Calculated properties

Task: estimate the ωB97M-V//PBE0-D3(BJ) result for the gas-phase reaction Al(N(CH3)2)2(iPr-amd) → Al(CH3CH(CH3)NC(CH2)NCH(CH3)CH3)(N(CH3)2) + HN(CH3)2 (iPr-amd: N,N'-diisopropylacetamidinate) (remark: not checked against measurements).
Answer: enthalpy change for the reaction at 298 K 229.3 kJ mol⁻¹

Task: estimate the r2SCAN+rVV10 result for one NH3 molecule in SiCO glass without hydrogen (carbon content 9 at.%, represented by Si42C10O64) (at one cell's lowest site, centred 2.42 Å from the nearest atom of the undisturbed glass, closest contact N to Si 2.03 Å, at rest) (remark: the glass is a bond-switching model; for the intact gas, which may also react with the glass).
Answer: 7th highest harmonic frequency of the guest (host atoms fixed) 760 cm-1, 8th highest harmonic frequency of the guest (host atoms fixed) 730 cm-1, 9th highest harmonic frequency of the guest (host atoms fixed) 360 cm-1, 10th highest harmonic frequency of the guest (host atoms fixed) 250 cm-1, 11th highest harmonic frequency of the guest (host atoms fixed) 210 cm-1 and 12th highest harmonic frequency of the guest (host atoms fixed) 170 cm-1

Task: estimate the LDA on r2SCAN+rVV10 geometries result for a freestanding HfO2 membrane with (101) faces and 6 cation layers, derived from the tetragonal P42/nmc polymorph (indexed on a 3.6 × 3.6 × 5.2 Å cell, bare, doped with 1 Ti for Hf per 45 Å² cell, dopants in the second cation layer) (remark: the same calculation in r2SCAN+rVV10 missed its lab check; the doped film is only metastable).
Answer: E_segr relative to Ti in the middle of the slab (negative means segregation is preferred) -0.093 eV per Ti

Q: What does HSE give for a Cd dopant on a Hf site in baddeleyite-type HfO2 (net spin 1 μB at charge +1 and 0 μB at charge 0) (remark: the same atoms are lower as another defect)?
A: The configuration-coordinate difference ΔQ between the q = +1 and q = 0 equilibrium geometries is 3.05 amu^½ Å and the largest atomic displacement between the +1 and 0 charge states is 0.19 Å.

Q: What does harmonic transition-state theory on rev-vdW-DF2 give for the reaction Al(EtCp)(CH3)2* → Al(CH3)2* + (EtCp)* on Al/Ni-terminated NiAl(110) (remark: this method missed its lab check on barriers; no saddle was found on the path)?
A: The log10 of the reverse rate coefficient in s⁻¹ per surface site at 300 °C, for unit coverages of the reacting species is 8.8 and the log10 of the reaction probability per incident gas molecule at 300 °C is 0.0.

Task: estimate the PBEsol + defect scattering theory result for off-center O on Ti's site in TiSi2 [Cmcm] (remark: not checked against measurements).
Answer: isotropic average of the dilute-limit defect resistivity per at.% 114 μΩ cm per at.%

Q: What does optB88-vdW//rev-vdW-DF2 give for the dissociation of adsorbed CH3O into adsorbed CH3 and O on Rh(211) (remark: not checked against measurements)?
A: The reaction energy E_rxn, non-interacting separate adsorbates is -0.21 eV.

Q: What does harmonic transition-state theory on optB88-vdW//rev-vdW-DF2 give for SiHN(C(CH3)(NCH3))(CH3)* → Me-amd* + SiH* on the Si-terminated CoSi2(111) surface (Me-amd: N,N'-dimethylacetamidinate) (remark: the same calculation in rev-vdW-DF2 missed its lab check on barriers)?
A: The log10 k_fwd (s⁻¹) at 200 °C is 1.0, the log10 k_fwd (s⁻¹) at 300 °C is 3.0, the log10 k_fwd (s⁻¹) at 400 °C is 4.5 and the log10 of the reverse rate coefficient in s⁻¹ per surface site at 300 °C, for unit coverages of the reacting species is 4.6.

Q: What does ωB97X-D3(BJ) give for the first-order saddle point on the gas-phase ligand-exchange pathway from SiH3N(CH3)2 + AlI3 to SiH2IN(CH3)2 + AlHI2 (singlet path)?
A: The length of the forming Al–H bond is 1.64 Å and the Mayer bond order of the forming Al-H bond is 0.53.

Task: estimate the r2SCAN+rVV10 result for vacancy-compensated Cd-doped HfO2 (monoclinic, P21/c) with 6.25% Cd on cation sites and 3.12% vacancies on O sites (stress-free, one quasi-random Hf30Cd2O62 cell).
Answer: mean Born charge of cadmium 2.44 e, mean Born charge of hafnium 5.09 e and mean Born charge of oxygen -2.54 e

Task: estimate the ωB97M-V/C-PCM//B3LYP-D4 with no outer waters result for the aqueous equilibrium [Rh(H2O)6]³⁺ + Cl⁻ ⇌ [RhCl(H2O)5]²⁺ + H2O (remark: the same calculation in ωB97M-V/SMD missed its lab check).
Answer: common logarithm of the equilibrium binding constant at 25 °C 19.9

Task: estimate the r²SCAN result for an In atom (bonded to 5 O; to 6 O without the defect; 2.02 Å from the defect) at an O vacancy (charge +2; the missing O was bonded to 2 In and 1 Zn; nearest metals In at 2.0 Å, In at 2.1 Å, Zn at 2.8 Å, Zn at 3.3 Å and Zn at 3.5 Å) in amorphous indium zinc oxide with an atomic In:Zn ratio of 1:1 (remark: such values missed their lab check, which had only other elements; a learned potential made the glass).
Answer: ¹¹⁵In C_Q -170 MHz and electric-field-gradient (EFG) asymmetry η 0.71